First-principles data

| formula | space group | theory | remark | magnetization M [μB/atom] |
|---|---|---|---|---|
| ReOsO6 | Fm-3m, cubic | r2SCAN | - | 0.00 |
| Ar2LaMoF6 | Fm-3m, cubic | r2SCAN+U | - | 0.00 |
| BeLiNaCl4 | I-4, tetragonal | PBE | - | 0.00 |
| Cu2PtPd5 | P4/nmm, tetragonal | r2SCAN | the magnetic order is undecided | 0.14 |
| Ir2RuB2 | P-6m2, hexagonal | r2SCAN | - | 0.00 |
| Li2GeVO5 | P4/nmm, tetragonal | r2SCAN+rVV10 | - | 0.00 |
| Hg2Mg | Pnma, orthorhombic | PBE | - | 0.00 |
| Fe2Cr3S6 | P31m | PBE | - | 0.18 |
| FeMo2B2 | Immm, orthorhombic | r2SCAN | - | 0.00 |
| Nb5Eu2O9 | P4/mmm, tetragonal | r2SCAN | the magnetic order is undecided | 0.86 |
| SbSI | P2_12_12_1, orthorhombic | r2SCAN | - | 0.00 |
| MgFeS2O8 | C2/m, monoclinic | r2SCAN+U | - | 0.00 |